Simulation summary

Calculations on nickel substituting for iron in Fe3Te8 (No. 148) (site fraction 1/9) with HSE06 yield a net spin magnetization integrated over the cell of 11.81 μ_B and a maximum atom-resolved spin moment of 2.163 μ_B.

Calculations on the (001) RuP3 surface (No. 2) (18.1 Å thick) with HSEsol yield a calculated electronic band gap of 0.00 eV.